Simulation summary

crystal & symmetry & system & method & remark & result \\
\hline
Sc$_2$Re & R$\bar{3}$m & - & DFT (r2SCAN) & the magnetic order is undecided & magnetic moment 0.00 μB/atom \\
Mg$_5$Cu$_2$As$_4$ & P$\bar{4}$m2 & - & DFT (r2SCAN) & - & volume 18.5 Å³/atom \\
PdPb$_2$Se & R$\bar{3}$m & - & r2SCAN+rVV10 & - & calculated band gap 0.00 eV \\
TlPm$_4$Se$_3$(001) slab & I4/mmm & - & r2SCAN+rVV10 & - & surface energy 0.81 J/m2 \\
CSb7 & P-3m1 & - & r2SCAN+rVV10 & - & calculated band gap 0.00 eV \\
CaRuO$_4$ & Pbcn & - & DFT (r2SCAN) & - & density 4.32 g/cm³; cohesive energy 5.11 eV/atom \\
ScZr$_2$N$_3$I$_2$ & R3m & - & r2SCAN+rVV10 & - & shear modulus 29 GPa; Young's modulus 76 GPa \\
Cu$_2$ZnSiSeS$_3$(001) slab & Cm & - & DFT (r2SCAN) & - & surface energy 0.47 J/m2 \\
BaV3NS4 & P21/c & - & DFT (r2SCAN) & - & magnetic moment 0.00 μB/atom \\
PtGeF6 & Fm-3m & (111) surface & DFT (r2SCAN) & - & surface energy 0.09 J/m2 \\
CuCo$_2$FeO$_5$ & P2$_1$/m & - & r2SCAN+U & - & magnetic moment 0.00 μB/atom \\
MgV$_2$Pd$_2$ & I4/mmm & - & DFT-PBEsol & - & density 7.74 g/cm³; energy above competing phases 104 meV/atom; states at Fermi level 0.89 per eV per atom \\
NiTi4N3 & P63/mmc & - & DFT (r2SCAN) & - & formation energy -1.51 eV/atom \\
triclinic CuCoB₂O₅ & P1̄, No. 2 & - & r2SCAN+U & - & largest atomic moment 2.57 μB; magnetisation 0.00 T; lead of parallel spins over the best other order -12 meV per magnetic atom \\
WTc$_3$O$_{12}$ & Im$\bar{3}$m & - & PBEsol+DMFT at 600 K, paramagnetic & - & mass enhancement by DMFT 1.13; electronic heat capacity coefficient γ by DMFT, per formula unit 11.3 mJ/(mol K²); largest instantaneous local moment along one axis by DMFT 1.69 μB; paramagnet's largest lasting local moment along one axis by DMFT 0.14 μB; paramagnet's gap by DMFT 0.0 eV \\
Ca$_2$NbMoO$_6$ & P2$_1$/c & - & hybrid DFT (HSE06) & - & magnetic moment 0.00 μB/atom \\